Calculated properties

TiNbGa2 intermetallic (P4/mmm)
functional: DFT-r2SCAN
phonon resistivity ρph perpendicular to c at room temperature: 16.21 micro-ohm cm
phonon-limited electrical resistivity ρc at room temperature: 19.93 micro-ohm cm
electron-phonon coupling strength λ: 0.443
mean free path of electrons at room temperature: 8.003 nm

C (Fd-3m), uniaxial strain ∥ [111]: +2.4%, transverse dimensions constant
functional: DFT (LDA)
strain energy: 10.31 meV atom⁻¹
uniaxial stress (tension positive): 28.14 GPa

BaBeSbH (P3m1), same cell size and shape as SrBeSbH
functional: DFT-r2SCAN
static dielectric constant κ: 12.5

B33 ZrNi
functional: PET-OMAD-S (machine-learned potential)
Voigt–Reuss–Hill shear modulus: 38.72 GPa
E_Hill: 105.8 GPa
VRH Poisson's ratio: 0.367
polycrystalline longitudinal sound velocity: 4.883 km s⁻¹
aggregate shear-wave velocity VS: 2.241 km s⁻¹
Debye temperature from elastic constants: 297.5 K
measured: Debye temperature = 270 K (CrB type)

pyrite-type PtP2 (Pa-3)
functional: DFT-PBEsol
min. optical phonon freq. at Γ (imag. as negative): 126.3 cm-1
lattice thermal conductivity at room temperature, averaged over x, y and z: 64.28 W m-1 K-1
average lattice thermal conductivity of the isotopically pure crystal at room temperature: 67.72 W m-1 K-1
measured: thermal conductivity = 0.26 W/(cm K), or 26 W/(m K) (polycrystal, 300 K, hot-pressed sample)

Mg5S3SeTe (Imm2), at p = 0.5 GPa
functional: DFT-r2SCAN
calculated lowest direct band-gap energy E_dir: 2.552 eV

Ti2ZnGa (P4/mmm)
functional: DFT-PBEsol
Debye temperature from elastic constants: 417.9 K

Mg2Cd2Se2TeS (P1)
functional: SevenNet-0+D3(BJ) (machine-learned potential)
B0: 47 GPa

GeSn6C (P3m1), +2.4% equibiaxial strain in (0001)
functional: v2-sregTM
density of states within about 0.2 eV of the Fermi energy: 0.326 states/eV per atom

TaTi2Mo5 intermetallic (I4/mmm)
functional: DFT-PBEsol
V/N: 15.5 Å³/atom

nickel cobalt oxide NiCoO2 (R-3m), +1.2% equibiaxial strain in (0001)
functional: DFT-HSE06
calculated energy band gap: 0.00 eV

AgHg2InS4 (I-42m)
functional: DFT-PBEsol
heat of formation: -0.32 eV/atom

magnesium zinc oxide MgZnO2 (Cm)
functional: optB88-vdW
heat of formation: -2.45 eV/atom

Pd2Ag2Al intermetallic (I4/mmm)
functional: mBEEF
density of states within about 0.2 eV of the Fermi energy: 0.250 states/eV per atom

Hg3ZnS2Te2 (Pmm2), same cell size and shape as Cd3ZnS2Te2
functional: DFT-PBEsol
remark: without LO-TO splitting
ω_max(Γ): 256 cm-1

zinc mercury tin oxide ZnHgSn2O6 (R3)
functional: DFT-PBEsol
elastic constant C13: 113.7 GPa
elastic constant C33: 220.9 GPa
elastic constant C44: 68.43 GPa
VRH Poisson's ratio: 0.313
polycrystalline longitudinal sound velocity: 5.689 km s⁻¹
aggregate shear-wave velocity VS: 2.966 km s⁻¹